r²SCAN gives H interstitial in amorphous InGaZnO4 (cooling rate 270 K/ps) (charge state -1, H forms a hydroxyl on an O with two Zn neighbours (1.98, 2.03 Å) and one In (2.31 Å), nearest other O 1.62 Å from H) (remark: a learned potential made the glass; this method's wavenumbers just missed their lab check) a harmonic O-H stretch wavenumber of 2991 cm-1, a O-H bond length of 1.000 Å and a Bader charge of H of 0.62 e.